In experiments on Ba5Nb4O15 (P-3m1), the band gap is 3.85 eV (layered perovskite). We ran r²SCAN+rVV10 on Ba5Nb4O15 [P-3m1] and found that its computed band gap is 3.19 eV.